Computed values

| Crystal | Symmetry | Theory | Magnetic moment [μ_B/atom] |
|---|---|---|---|
| rhombohedral SiS₂O₈ | R3̄ | r2SCAN+D4 | 0.00 |
| Ga2I3 | P21/c | HSE06+D3 | 0.00 |